{"formula": "low-density a-SiO2", "case": "reaction Si-O + H2 → Si-H + H-O of one molecule with one Si-O bond, mean over 3 typical bonds", "xc": "r2SCAN+rVV10", "remark": "barely checked against measurements; the glass is a bond-switching model; probably about 0.2 eV too low, to judge by coupled cluster on molecules; at some sites the attacked bond doesn't fully break", "transition-state energy (relative to the free gas and the empty glass) [eV]": 2.55, "activation barrier (from the molecule's lowest state beside the bond) [eV]": 2.64}
{"formula": "Si(111) covered by 1 ML F (one per top Si atom)", "case": "etch step (*Si)3Si• + PF5(g) → (*Si)3SiF + PF4(g) (the dangling bond taking F from PF5), 1.15 nm² cell", "xc": "HSE06-D3(BJ)//r2SCAN+rVV10", "remark": "this method missed its lab check on barriers; a structure isn't fully relaxed; semilocal DFT tends to lower or remove radicals' barriers", "transition-state energy (relative to the separated reactants) [eV]": 0.82}
{"formula": "glassy GeSe2", "case": "reaction Se-Se + HBr → Se-Br + H-Se of one molecule with one Se-Se bond, at one 2.34 Å bond picked for a low transition state and for a low product, with the attacked Se bonded to 1 Se and 1 Ge, and the leaving Se to 1 Se and 1 Ge at an angle of 101° to the bond", "xc": "r2SCAN+rVV10", "remark": "barely checked against measurements; a learned potential made the glass; other bonds change too; probably about 0.2 eV too low, to judge by coupled cluster on molecules; the highest of 2 saddles; counted from a lower form of the glass", "transition-state energy (relative to the free gas and the empty glass) [eV]": 0.67}
{"formula": "amorphous silicon oxycarbide with 9% C and no H (modelled as Si42C10O64)", "case": "reaction Si-C + HCl → Si-Cl + H-C of one molecule with one Si-C bond, mean over 3 typical bonds", "xc": "rev-vdW-DF2 on r2SCAN+rVV10 geometries", "remark": "barely checked against measurements; the glass is a bond-switching model; probably about 0.2 eV too low, to judge by coupled cluster on molecules", "transition-state energy (relative to the free gas and the empty glass) [eV]": 3.28, "activation barrier (from the molecule's lowest state beside the bond) [eV]": 2.56}
{"formula": "glassy TiSi2O6", "case": "reaction Si-O + NH3 → Si-NH2 + H-O of one molecule with one Si-O bond, at one 1.63 Å bond picked as typical, with the attacked Si bonded to 4 O, and the leaving O to 2 Si at an angle of 126° to the bond", "xc": "rev-vdW-DF2 on r2SCAN+rVV10 geometries", "remark": "barely checked against measurements; a learned potential made the glass; other bonds change too; probably about 0.2 eV too low, to judge by coupled cluster on molecules; the search is unsure in glasses with a metal; counted from a lower form of the glass", "transition-state energy (relative to the free gas and the empty glass) [eV]": 1.68}
{"formula": "Ge(100)-(2×1), with one OH and one H on each dimer, and every OH on the same side of the row", "case": "etch step (*Ge)2(*GeH)Ge(OH) + HBr(g) → (*Ge)2GeBr(OH) + *GeH2 (HBr breaking the Ge-Ge dimer bond), at the Ge that starts bonded to O at 1.80, Ge at 2.44, Ge at 2.45 and Ge at 2.51 Å, whose 2.51 Å bond breaks, 1.28 nm² cell", "xc": "HSE06-D3(BJ)//r2SCAN+rVV10 with a ωB97M-V cluster correction", "remark": "r2SCAN+rVV10 missed its lab check on barriers; a higher saddle may lie on the way", "transition-state energy (relative to the separated reactants) [eV]": 0.97, "reverse barrier [eV]": 1.84}
{"formula": "glassy Al2SiO5", "case": "reaction Al-O + HCl → Al-Cl + H-O of one molecule with one Al-O bond, at one 1.75 Å bond picked as typical, with the attacked Al bonded to 4 O, and the leaving O to 1 Si and 2 Al at angles of 116° and 150° to the bond", "xc": "rev-vdW-DF2 on r2SCAN+rVV10 geometries", "remark": "barely checked against measurements; a learned potential made the glass; probably about 0.2 eV too low, to judge by coupled cluster on molecules; the search is unsure in glasses with a metal; the attacked bond doesn't fully break; a higher saddle may lie on the way", "transition-state energy (relative to the free gas and the empty glass) [eV]": 4.01, "activation barrier (from the molecule's lowest state beside the bond) [eV]": 0.49}
{"formula": "glassy Al3O3N", "case": "reaction Al-N + H2 → Al-H + H-N of one molecule with one Al-N bond, mean over 3 typical bonds", "xc": "r2SCAN on r2SCAN+rVV10 geometries", "remark": "barely checked against measurements; a learned potential made the glass; probably about 0.2 eV too low, to judge by coupled cluster on molecules; the search is unsure in glasses with a metal; at some sites the attacked bond doesn't fully break", "transition-state energy (relative to the free gas and the empty glass) [eV]": 2.85}
{"formula": "amorphous ZrO2", "case": "reaction Zr-O + HBr → Zr-Br + H-O of one molecule with one Zr-O bond, at one 1.96 Å bond picked for a low transition state, with the attacked Zr bonded to 6 O, and the leaving O to 2 Zr at an angle of 146° to the bond", "xc": "r2SCAN on r2SCAN+rVV10 geometries", "remark": "barely checked against measurements; a learned potential made the glass; other bonds change too; probably about 0.2 eV too low, to judge by coupled cluster on molecules; the search is unsure in glasses with a metal", "transition-state energy (relative to the free gas and the empty glass) [eV]": 1.71}
{"formula": "Si28B6P4O75 model of BPSG with three B and two P for every 14 Si", "case": "reaction Si-O + HCl → Si-Cl + H-O of one molecule with one Si-O bond, at one 1.62 Å bond picked for a low transition state, with the attacked Si bonded to 4 O, and the leaving O to 2 Si at an angle of 137° to the bond", "xc": "r2SCAN on r2SCAN+rVV10 geometries", "remark": "barely checked against measurements; the glass is a bond-switching model; probably about 0.2 eV too low, to judge by coupled cluster on molecules; a higher saddle may lie on the way", "transition-state energy (relative to the free gas and the empty glass) [eV]": 1.03, "activation barrier (from the molecule's lowest state beside the bond) [eV]": 1.36}
{"formula": "amorphous SiCN:H dielectric whose H atomic fraction is 21% (represented by Si46N32C26H28)", "case": "reaction Si-H + H2 → Si-H + H2 of one molecule with one Si-H bond, mean over 3 typical bonds", "xc": "r2SCAN+rVV10", "remark": "barely checked against measurements; the glass is a bond-switching model; this glass's gap and easiest reactions may be those of defects; probably about 0.2 eV too low, to judge by coupled cluster on molecules", "transition-state energy (relative to the free gas and the empty glass) [eV]": 2.49, "activation barrier (from the molecule's lowest state beside the bond) [eV]": 2.46}
{"formula": "glassy WO3", "case": "reaction W-O + H2O → W-OH + H-O of one molecule with one W-O bond, mean over 3 typical bonds", "xc": "PBE0-D3(BJ) on r2SCAN+rVV10 geometries", "remark": "barely checked against measurements; a learned potential made the glass; its cells are open ones, with large voids; probably about 0.2 eV too low, to judge by coupled cluster on molecules; the search is unsure in glasses with a metal; at some sites the attacked bond doesn't fully break; at some sites a higher saddle may lie on the way", "transition-state energy (relative to the free gas and the empty glass) [eV]": 0.54}
{"formula": "OSG (SiCOH) with a Si-CH2-Si to Si-O-Si ratio of 1:3 (Si32C16O48H32 cell)", "case": "reaction Si-C + CH3OH → Si-OCH3 + H-C of one molecule with one Si-C bond, at one 1.88 Å bond picked as typical, with the attacked Si bonded to 2 O and 2 C, and the leaving C to 2 H and 2 Si at angles of 107°, 108° and 118° to the bond", "xc": "r2SCAN on r2SCAN+rVV10 geometries", "remark": "barely checked against measurements; the glass is a bond-switching model; probably about 0.2 eV too low, to judge by coupled cluster on molecules", "transition-state energy (relative to the free gas and the empty glass) [eV]": 2.20, "activation barrier (from the molecule's lowest state beside the bond) [eV]": 2.49}
{"formula": "glassy As2Se3", "case": "reaction As-Se + NH3 → As-NH2 + H-Se of one molecule with one As-Se bond, at one 2.42 Å bond picked as typical, with the attacked As bonded to 3 Se, and the leaving Se to 2 As at an angle of 100° to the bond", "xc": "r2SCAN on r2SCAN+rVV10 geometries", "remark": "barely checked against measurements; a learned potential made the glass; probably about 0.2 eV too low, to judge by coupled cluster on molecules", "transition-state energy (relative to the free gas and the empty glass) [eV]": 1.68, "activation barrier (from the molecule's lowest state beside the bond) [eV]": 1.16}
{"formula": "glassy ZnSnO3", "case": "reaction Sn-O + H2 → Sn-H + H-O of one molecule with one Sn-O bond, at one 2 Å bond picked as typical, with the attacked Sn bonded to 5 O, and the leaving O to 2 Sn and 1 Zn at angles of 126° and 132° to the bond", "xc": "PBE0-D3(BJ) on r2SCAN+rVV10 geometries", "remark": "barely checked against measurements; a learned potential made the glass; probably about 0.2 eV too low, to judge by coupled cluster on molecules; the search is unsure in glasses with a metal; reducing the cations instead may be far more favourable; the attacked bond doesn't fully break", "transition-state energy (relative to the free gas and the empty glass) [eV]": 1.49, "activation barrier (from the molecule's lowest state beside the bond) [eV]": 1.19}
{"formula": "amorphous SiC:H with a hydrogen content of 42 at.% (simulation cell Si40C44H60)", "case": "reaction Si-Si + CH3OH → Si-OCH3 + H-Si of one molecule with one Si-Si bond, at one 2.47 Å bond picked as typical, with the attacked Si bonded to 3 C and 1 Si, and the leaving Si to 3 C and 1 Si at angles of 94°, 119° and 126° to the bond", "xc": "rev-vdW-DF2 on r2SCAN+rVV10 geometries", "remark": "barely checked against measurements; the glass is a bond-switching model; probably about 0.2 eV too low, to judge by coupled cluster on molecules", "transition-state energy (relative to the free gas and the empty glass) [eV]": 2.95, "activation barrier (from the molecule's lowest state beside the bond) [eV]": 0.90}
{"formula": "amorphous Hf2Si2O5N2", "case": "reaction Hf-O + HCl → Hf-Cl + H-O of one molecule with one Hf-O bond, at one 2.02 Å bond picked for a low transition state, with the attacked Hf bonded to 3 O and 2 N, and the leaving O to 1 Si and 1 Hf at an angle of 104° to the bond", "xc": "r2SCAN+rVV10", "remark": "barely checked against measurements; a learned potential made the glass; probably about 0.2 eV too low, to judge by coupled cluster on molecules; the search is unsure in glasses with a metal; the attacked bond doesn't fully break", "transition-state energy (relative to the free gas and the empty glass) [eV]": 0.21, "activation barrier (from the molecule's lowest state beside the bond) [eV]": 0.08}
{"formula": "amorphous SiOₓ with x = 1.75 (modelled as Si40O70)", "case": "reaction Si-Si + NH3 → Si-NH2 + H-Si of one molecule with one Si-Si bond, mean over 3 typical bonds", "xc": "r2SCAN on r2SCAN+rVV10 geometries", "remark": "barely checked against measurements; the glass is a bond-switching model; probably about 0.2 eV too low, to judge by coupled cluster on molecules; many such bonds gave no path; at some sites the search may have missed a lower form", "transition-state energy (relative to the free gas and the empty glass) [eV]": 3.09}
{"formula": "amorphous SiOCN network in which 11% of the atoms are hydrogen (simulation cell Si40O40N18C10H14)", "case": "reaction Si-O + HCl → Si-Cl + H-O of one molecule with one Si-O bond, at one 1.6 Å bond picked as typical, with the attacked Si bonded to 4 O, and the leaving O to 2 Si at an angle of 142° to the bond", "xc": "PBE0-D3(BJ) on r2SCAN+rVV10 geometries", "remark": "barely checked against measurements; the glass is a bond-switching model; probably about 0.2 eV too low, to judge by coupled cluster on molecules; the attacked bond doesn't fully break", "transition-state energy (relative to the free gas and the empty glass) [eV]": 1.57, "activation barrier (from the molecule's lowest state beside the bond) [eV]": 1.80}
{"formula": "amorphous GeSe", "case": "reaction Ge-Se + H2O → Ge-OH + H-Se of one molecule with one Ge-Se bond, at one 2.4 Å bond picked for a low product, with the attacked Ge bonded to 4 Se, and the leaving Se to 2 Ge at an angle of 94° to the bond", "xc": "r2SCAN+rVV10", "remark": "barely checked against measurements; a learned potential made the glass; probably about 0.2 eV too low, to judge by coupled cluster on molecules; a higher saddle may lie on the way", "transition-state energy (relative to the free gas and the empty glass) [eV]": 0.76, "activation barrier (from the molecule's lowest state beside the bond) [eV]": 0.93}